DFT results

| formula | symmetry | case | theory | electron effective mass [electron masses] |
|---|---|---|---|---|
| GaAlS3 | Cc | +1.5% biaxial strain in the (001) plane | GLLB-SC | 0.41 |